aqueous conversion of [TeO3]²⁻ (trigonal pyramidal, singlet) to [TeO2(OH)2]²⁻ (seesaw, singlet), balanced with H2O(l) by ωB97M-V/SMD//B3LYP-D4 with no outer waters (remark: not checked against measurements) → standard Gibbs energy difference (products − reactants) at 25 °C 11.5 kJ mol⁻¹
the aqueous conversion of [Y(C2H4O7P2)(H2O)4]⁻ (capped trigonal prismatic, singlet, ligand bound by 3 phosphoryl O, protonated at alcohol O) to [Y(C2H5O7P2)(OH)(H2O)6]⁻ (square antiprismatic, singlet, ligand bound by 1 phosphoryl O, protonated at alcohol O and phosphoryl O), balanced by liquid water; ligand, in any protonation state: 1-hydroxyethane-1,1-diphosphonate by ωB97M-V/SMD//B3LYP-D4 with 12 explicit outer waters and a learned potential's vibrations (remark: not checked against measurements; unsure by about 10 kJ/mol) → standard Gibbs energy difference (products − reactants) at 25 °C 1.0 kJ mol⁻¹
aqueous conversion of [Ca(C3H2O4)(OH)(H2O)5]⁻ (capped trigonal prismatic, singlet, ligand bound by 1 carboxyl O) to [Ca(C3H2O4)(OH)(H2O)4]⁻ (octahedral, singlet, ligand bound by 1 carboxyl O), balanced by liquid water; ligand, in any protonation state: malonate by PBE0-D3(BJ)/SMD//B3LYP-D4 with no outer waters (remark: not checked against measurements) → standard Gibbs energy difference (products − reactants) at 25 °C -4.5 kJ mol⁻¹
the aqueous conversion of [Bi(C2H8N2)(OH)(H2O)4]²⁺ (distorted pentagonal bipyramidal, singlet, ligand bound by 2 amine N) to [Bi(C2H8N2)(OH)(H2O)2]²⁺ (square pyramidal, singlet, ligand bound by 2 amine N), balanced by liquid water; ligand, in any protonation state: ethylenediamine by ωB97M-V/SMD//B3LYP-D4 with no outer waters (remark: not checked against measurements) → standard Gibbs energy difference (products − reactants) at 25 °C -14.6 kJ mol⁻¹